Calculated properties

wurtzite GaN with Be on 12.5% of the cation sites and Ti on 12.5% of the cation sites, stress-free, one quasi-random Ga36Be6Ti6N48 cell, single domain / r2SCAN (remark: the same calculation in r2SCAN+rVV10 missed its lab check) / piezoelectric modulus d33: 3.9 pm/V / piezoelectric modulus d31: -1.6 pm/V / piezoelectric modulus d15: -1.7 pm/V / d33,f of a substrate-clamped film along the c axis: 2.89 pm/V
wurtzite AlN co-doped with Hf on 2.08% of cation sites and C on 2.08% of anion sites, fully relaxed, single Al47HfCN47 SQS, single domain / PBEsol (remark: the same calculation in r2SCAN+rVV10 missed its lab check) / piezoelectric modulus d33: 7.2 pm/V / piezoelectric modulus d31: -2.9 pm/V / piezoelectric modulus d15: -2.9 pm/V / d33,f of a substrate-clamped film along the c axis: 5.40 pm/V
polar o-ZrO2 with 3.12% of the cations replaced by Ba and 1.56% of the O sites left vacant as compensation, cell and ions relaxed to zero stress, single Zr31BaO63 SQS cell, single-domain state, 1 along the long axis, 3 along P measured from the fluorite phase / r2SCAN (remark: not checked against measurements) / piezoelectric modulus d33: -1.7 pm/V / piezoelectric modulus d31: -3.8 pm/V / piezoelectric modulus d32: -4.0 pm/V / piezoelectric modulus d15: -4.3 pm/V / piezoelectric modulus d24: 7.8 pm/V / d33,f of a substrate-clamped film along the c axis: -3.99 pm/V
wurtzite AlN:Ca (12.5% of cation sites) with compensating N vacancies (4.17% of N sites), fully relaxed, single Al42Ca6N46 SQS, single domain / HSE06 (remark: the same calculation in r2SCAN+rVV10 missed its lab check) / piezoelectric modulus d33: 8.7 pm/V / piezoelectric modulus d31: -3.7 pm/V / piezoelectric modulus d15: -4.2 pm/V / d33,f of a substrate-clamped film along the c axis: 6.02 pm/V
wurtzite AlN with Ga on 4.17% of the cation sites and Lu on 4.17% of the cation sites, stress-free, one quasi-random Al44Ga2Lu2N48 cell, single domain / r2SCAN+rVV10 (remark: this method missed its lab check) / piezoelectric modulus d33: 5.8 pm/V / piezoelectric modulus d31: -2.4 pm/V / piezoelectric modulus d15: -2.8 pm/V / d33,f of a substrate-clamped film along the c axis: 4.26 pm/V
wz-Al0.67Sc0.33N with a cation-site In concentration of 12.5%, fully relaxed, single Al26Sc16In6N48 SQS, single domain / PBEsol (remark: the same calculation in r2SCAN+rVV10 missed its lab check) / piezoelectric modulus d33: 24.6 pm/V / piezoelectric modulus d31: -9.1 pm/V / piezoelectric modulus d15: -3.2 pm/V / d33,f of a substrate-clamped film along the c axis: 12.61 pm/V
In-doped wurtzite AlN (25% of cations replaced), dopants in full columns along [0001], no applied stress or strain, Al36In12N48 cell, mono-domain / r2SCAN+rVV10 (remark: this method missed its lab check) / piezoelectric modulus d33: 5.5 pm/V / piezoelectric modulus d31: -2.4 pm/V / piezoelectric modulus d15: -3.8 pm/V / d33,f of a substrate-clamped film along the c axis: 4.03 pm/V
wurtzite GaN with Li on 12.5% of the cation sites and Ti on 25% of the cation sites, stress-free, one quasi-random Ga30Ti12Li6N48 cell, single domain / LDA (remark: the same calculation in r2SCAN+rVV10 missed its lab check; functionals disagree widely) / piezoelectric modulus d33: 10.6 pm/V / d33,f of a substrate-clamped film along the c axis: 6.75 pm/V
cation-deficient wurtzite GaN with 4.17% of cation sites vacant to compensate Ti on 12.5% of cation sites, fully relaxed, single Ga40Ti6N48 SQS, single domain / HSE06 (remark: the same calculation in r2SCAN+rVV10 missed its lab check) / piezoelectric modulus d33: 3.8 pm/V / piezoelectric modulus d31: -1.5 pm/V / piezoelectric modulus d15: -2.6 pm/V / d33,f of a substrate-clamped film along the c axis: 2.88 pm/V
wurtzite AlN co-doped with Zn (25% of cation sites) and Ge (25% of cation sites), fully relaxed, single Al24Zn12Ge12N48 SQS, single domain / PBEsol (remark: the same calculation in r2SCAN+rVV10 missed its lab check) / piezoelectric modulus d33: 3.8 pm/V / piezoelectric modulus d31: -1.8 pm/V / piezoelectric modulus d15: -3.7 pm/V / d33,f of a substrate-clamped film along the c axis: 2.74 pm/V
wurtzite GaN with charge-compensating vacancies on 4.17% of cation sites and 4.17% of N sites, no applied stress or strain, Ga46N46 cell, mono-domain / HSE06 (remark: not checked against measurements) / piezoelectric modulus d33: 2.9 pm/V / piezoelectric modulus d31: -2.3 pm/V / piezoelectric modulus d15: -3.4 pm/V / d33,f of a substrate-clamped film along the c axis: 1.71 pm/V
polar orthorhombic (space group No. 29) Hf0.5Zr0.5O2 co-substituted with Gd (6.25% of cation sites) and Sc (6.25% of cation sites) plus compensating O-site vacancies (3.12% of O sites), cell and ions relaxed to zero stress, single Hf14Zr14Gd2Sc2O62 SQS cell, single-domain state, 1 along the long axis, 3 along P measured from the fluorite phase / r2SCAN+rVV10 (remark: not checked against measurements; the polar phase is strongly distorted; functionals disagree widely) / piezoelectric modulus d33: 0.2 pm/V / d33,f of a substrate-clamped film along the c axis: 0.39 pm/V
polar orthorhombic (Pca21) HfO2 with Ca on 9.38% of the cation sites and compensating vacancies on 4.69% of the O sites, stress-free, one quasi-random Hf29Ca3O61 cell, single domain, axis 1 the long one and 3 along the polarization as counted from fluorite / r2SCAN (remark: not checked against measurements; the polar phase is strongly distorted; a more distorted form of the stress-free polar phase is lower) / piezoelectric modulus d33: 0.0 pm/V / piezoelectric modulus d31: 2.3 pm/V / piezoelectric modulus d32: -3.8 pm/V / piezoelectric modulus d15: 4.4 pm/V / piezoelectric modulus d24: 8.1 pm/V / d33,f of a substrate-clamped film along the c axis: -0.72 pm/V
wurtzite GaN co-doped with Zn (16.7% of cation sites) and Zr (16.7% of cation sites), fully relaxed, single Ga32Zn8Zr8N48 SQS, single domain / HSE06 (remark: the same calculation in r2SCAN+rVV10 missed its lab check) / piezoelectric modulus d33: 9.4 pm/V / piezoelectric modulus d31: -3.6 pm/V / piezoelectric modulus d15: -3.2 pm/V / d33,f of a substrate-clamped film along the c axis: 6.38 pm/V
wurtzite AlN with Mg on 12.5% of the cation sites and Zr on 12.5% of the cation sites, with the dopants filling whole columns along c, stress-free, Al36Mg6Zr6N48 cell, single domain / r2SCAN (remark: the same calculation in r2SCAN+rVV10 missed its lab check) / piezoelectric modulus d33: 9.5 pm/V / piezoelectric modulus d31: -3.7 pm/V / piezoelectric modulus d15: -2.6 pm/V / d33,f of a substrate-clamped film along the c axis: 6.63 pm/V
charge-compensated V-doped polar orthorhombic HfO2 (Pca2_1) with V on 12.5% and vacancies on 3.12% of the cation sites, cell and ions relaxed to zero stress, single Hf27V4O64 SQS cell, single-domain state, 1 along the long axis, 3 along P measured from the fluorite phase / r2SCAN+rVV10 (remark: not checked against measurements) / piezoelectric modulus d33: -2.7 pm/V / piezoelectric modulus d31: -6.6 pm/V / piezoelectric modulus d32: -0.9 pm/V / piezoelectric modulus d15: -7.4 pm/V / piezoelectric modulus d24: 9.6 pm/V / d33,f of a substrate-clamped film along the c axis: -4.52 pm/V
polar orthorhombic (Pca21) ZrO2 with In on 6.25% of the cation sites and Ta on 6.25% of the cation sites, stress-free, one quasi-random Zr28In2Ta2O64 cell, single domain, axis 1 the long one and 3 along the polarization as counted from fluorite / LDA (remark: not checked against measurements) / piezoelectric modulus d33: -3.4 pm/V / piezoelectric modulus d31: -1.8 pm/V / piezoelectric modulus d32: -2.4 pm/V / piezoelectric modulus d15: -2.2 pm/V / piezoelectric modulus d24: 8.9 pm/V / d33,f of a substrate-clamped film along the c axis: -4.83 pm/V
polar Pca2₁ ZrO2 with cation-site fractions of 12.5% Y and 12.5% Ta, cell and ions relaxed to zero stress, single Zr24Y4Ta4O64 SQS cell, single-domain state, 1 along the long axis, 3 along P measured from the fluorite phase / HSE06 (remark: not checked against measurements) / piezoelectric modulus d33: -2.4 pm/V / piezoelectric modulus d31: -8.1 pm/V / piezoelectric modulus d32: -2.2 pm/V / piezoelectric modulus d15: -5.9 pm/V / piezoelectric modulus d24: 7.6 pm/V / d33,f of a substrate-clamped film along the c axis: -4.72 pm/V
polar orthorhombic (space group No. 29) HfO2 co-substituted with La (3.12% of cation sites) and Gd (3.12% of cation sites) plus compensating O-site vacancies (1.56% of O sites), cell and ions relaxed to zero stress, single Hf30LaGdO63 SQS cell, single-domain state, 1 along the long axis, 3 along P measured from the fluorite phase / HSE06 (remark: not checked against measurements) / piezoelectric modulus d33: -2.0 pm/V / piezoelectric modulus d31: -3.5 pm/V / piezoelectric modulus d32: -2.1 pm/V / piezoelectric modulus d15: -3.7 pm/V / piezoelectric modulus d24: 5.3 pm/V / d33,f of a substrate-clamped film along the c axis: -3.60 pm/V
polar orthorhombic (Pca21) HfO2 with Ce on 12.5% of the cation sites, stress-free, one quasi-random Hf28Ce4O64 cell, single domain, axis 1 the long one and 3 along the polarization as counted from fluorite / HSE06 (remark: not checked against measurements) / piezoelectric modulus d33: -2.0 pm/V / piezoelectric modulus d31: -4.2 pm/V / piezoelectric modulus d32: -1.3 pm/V / piezoelectric modulus d15: -3.6 pm/V / piezoelectric modulus d24: 5.9 pm/V / d33,f of a substrate-clamped film along the c axis: -3.59 pm/V
polar orthorhombic (Pca21) ZrO2 with Ta on 3.12% of the cation sites and N on 1.56% of the anion sites, stress-free, one quasi-random Zr31TaO63N cell, single domain, axis 1 the long one and 3 along the polarization as counted from fluorite / HSE06 (remark: not checked against measurements) / piezoelectric modulus d33: -1.5 pm/V / piezoelectric modulus d31: -4.9 pm/V / piezoelectric modulus d32: -2.5 pm/V / piezoelectric modulus d15: -4.4 pm/V / piezoelectric modulus d24: 7.4 pm/V / d33,f of a substrate-clamped film along the c axis: -3.51 pm/V
wurtzite AlN co-doped with Be (16.7% of cation sites) and Ge (16.7% of cation sites), fully relaxed, single Al32Be8Ge8N48 SQS, single domain / HSE06 (remark: the same calculation in r2SCAN+rVV10 missed its lab check) / piezoelectric modulus d33: 3.9 pm/V / piezoelectric modulus d31: -1.6 pm/V / piezoelectric modulus d15: -2.0 pm/V / d33,f of a substrate-clamped film along the c axis: 3.08 pm/V
wurtzite AlN with O on 12.5% of the anion sites and compensating vacancies on 4.17% of the cation sites, stress-free, Al46N42O6 cell, single domain / HSE06 (remark: the same calculation in r2SCAN+rVV10 missed its lab check) / piezoelectric modulus d33: 5.9 pm/V / piezoelectric modulus d31: -2.7 pm/V / piezoelectric modulus d15: -2.8 pm/V / d33,f of a substrate-clamped film along the c axis: 4.23 pm/V
wurtzite AlN co-doped with B (4.17% of cation sites) and Lu (4.17% of cation sites), fully relaxed, single Al44B2Lu2N48 SQS, single domain / r2SCAN (remark: the same calculation in r2SCAN+rVV10 missed its lab check) / piezoelectric modulus d33: 5.3 pm/V / piezoelectric modulus d31: -2.2 pm/V / piezoelectric modulus d15: -2.3 pm/V / d33,f of a substrate-clamped film along the c axis: 4.00 pm/V